Simulation summary

HSE06 hybrid DFT gives hexagonal YP2 (space group P6/mmm) a lowest zone-center optical phonon frequency (negative if imaginary) of -118.7 cm⁻¹. PET-OMat-S (machine-learned potential) gives orthorhombic Cd4ZnS2Se3 (space group Imm2) a lowest zone-center optical phonon frequency (negative if imaginary) of 36.32 cm⁻¹. r2SCAN meta-GGA gives KIn2F7 (space group Cmmm) a lowest zone-center optical phonon frequency (negative if imaginary) of 53.48 cm⁻¹, an ε∞ (isotropic average) of 2.196 and a polarization-averaged long-wavelength refractive index of 1.482. r2SCAN meta-GGA gives tetragonal Al5N4As (space group I-4m2) a lowest zone-center optical phonon frequency (negative if imaginary) of 109.6 cm⁻¹. r2SCAN meta-GGA gives monoclinic SrCaSn2TeS3 (space group Pm) a lowest zone-center optical phonon frequency (negative if imaginary) of 43.36 cm⁻¹. HSE06 hybrid DFT gives tetragonal TiPtAu (space group P4/nmm) a lowest zone-center optical phonon frequency (negative if imaginary) of 65.97 cm⁻¹. PET-MAD-S 1.6 (machine-learned potential) predicts that cubic MgTiAuPd (space group F-43m) has a lowest zone-center optical phonon frequency (negative if imaginary) of 63.99 cm⁻¹. PET-MAD-S 1.6 (machine-learned potential) predicts that Li2HgSiSe2Te2 (space group Fmm2) has a lowest zone-center optical phonon frequency (negative if imaginary) of 28.11 cm⁻¹.